Calculated properties

LDA (VWN) gives Mn3FeHg2Al2 in Fmmm a density of states within about 0.2 eV of the Fermi level of 0.671 states/eV per atom, a spin polarisation near the Fermi level of -33.46 % and a largest spin moment on one atom of 2.729 μB.
DFT (LDA) gives CrZrNbN3 in I4mm a net magnetic moment of 0.34 μB per atom.
WC gives TlVF8 in Amm2 (+2% strain applied along the [001] axis) a mean electron effective mass of 0.49 electron masses.
EAM (force field) gives Ni5Cu2Au2 in Immm (+1% equibiaxial strain in (001)) an energy relative to the unstrained cell of 1.533 meV/atom and a mean in-plane stress, positive in tension of 1.958 GPa.
SOGGA predicts that Rh4Co5 in I4/mmm has a formation energy of 0.07 eV per atom.
DFT-HSE06 gives TaNiCo4 in F-43m a theoretical band gap of 0.00 eV.
DFT-PBEsol gives Mg4La4BiAs3O2 in Amm2 a volume of 21.0 Å³ per atom.
DFT-PBEsol gives In2BSbAs2 in Imm2 a density of states within about 0.2 eV of the Fermi level of 0.152 states/eV per atom.
DFT-HSE06 predicts that NbRh2 in I4/mmm has an elastic constant C13 of 182.3 GPa, an elastic constant C33 of 401.1 GPa, an elastic constant C44 of 119.5 GPa, a Poisson's ratio (Hill average) of 0.346, a longitudinal speed of sound in a polycrystal of 5.640 km/s and a transverse speed of sound in a polycrystal of 2.734 km/s.
DFT-r2SCAN predicts that WTiO4 in I41md has a lattice constant a of 6.725 Å, a lattice constant c of 5.804 Å, a density of 7.481 g/cm³, a mean distance to the nearest neighbour of 1.969 Å, a shortest distance from Ti to its first shell of neighbours of 1.969 Å and a longest distance from Ti to its first shell of neighbours of 2.086 Å.
MACE-MPA-0 (machine-learned potential) gives RhPtCuAl6 in P4mm (remark: without LO-TO splitting) a highest zone-center phonon frequency of 329 cm⁻¹.
WC predicts that TiTa4W5 in P4/mmm (remark: doubtful: it includes the strain energy of another functional's geometry) has a formation energy of -0.06 eV per atom.
DFT (LDA) predicts that In5Ga3Te8 in Pm (+1.5% equibiaxial strain in (001)) has a volume of 28.0 Å³ per atom.
BEEF-vdW gives GaAlPAs in P3m1 (+1.5% biaxial strain in the (0001) plane) a volume of 22.9 Å³ per atom.
SevenNet-0 (machine-learned potential) predicts that Zr4Co3NiSi4 in I-42m ((001) plane strained biaxially by +1.5%, remaining dimensions unchanged) has an energy relative to the unstrained cell of 7.547 meV/atom and a mean in-plane stress, positive in tension of 4.742 GPa.
DFT-r2SCAN predicts that Ni6AlGaSi4 in P6/mmm has a volume of 12.9 Å³ per atom.
WC gives ScInN2 in P3m1 a hole mass (harmonic mean over directions) of 0.530 m_e.
MACE-MPA-0 (machine-learned potential) gives Hf4O in Pm-3m a longitudinal speed of sound in a polycrystal of 3.985 km/s, a transverse speed of sound in a polycrystal of 2.009 km/s and an elastic Debye temperature of 256.1 K.
DFT-HSE06 gives NaLiMgZrSe4 in P2/m (-1% strain applied along the [100] axis) a volume of 21.7 Å³ per atom.
DFT-PBEsol predicts that GdScCu4 in Pmna has a net magnetic moment of 1.21 μB per atom.
DFT-PBEsol gives Ti4CoAu in P4/mmm a density of states within about 0.2 eV of the Fermi level of 0.651 states/eV per atom, a spin polarisation near the Fermi level of -3.85 %, a largest spin moment on one atom of 0.442 μB, a magnetocrystalline anisotropy (positive for an easy axis) of -0.001 meV/atom, a magnetocrystalline anisotropy per volume (positive for an easy axis) of -0.011 MJ/m³ and an orbital moment of the most magnetic element of 0.016 μB.
BEEF-vdW predicts that Sn2GeTeSe3 in P1 (ordered, space group P1, 46% unlike pairs) (remark: doubtful: it includes the strain energy of another functional's geometry) has an energy relative to the Cm order of -7.462 meV/atom.
MACE-MPA-0 (machine-learned potential) predicts that In3Al2N2Sb3 in R3m has a lowest optical phonon at the zone centre (negative if imaginary) of 26.26 cm⁻¹.
DFT-HSE06 predicts that SiSn in F-43m (remark: doubtful) has a mean electron effective mass of 0.26 electron masses.